First-principles data

| compound | symmetry | system | method | remark | ω_max(Γ) [1/cm] |
|---|---|---|---|---|---|
| rhombohedral Li2NbBiO6 | R3, #146 | - | MACE-MPA-0 (machine-learned potential) | without LO-TO splitting | 675 |
| CdHgZnSe3 | Imm2 | - | LDA | without LO-TO splitting | 211 |
| MoSiC2 | P3m1 | +1% biaxial strain in the (10-10) plane | PET-MAD-S 1.6 (machine-learned potential) | without LO-TO splitting | 761 |
| cubic BiPb2TaO6 | Fm-3m, #225 | - | PBE | doubtful; without LO-TO splitting | 802 |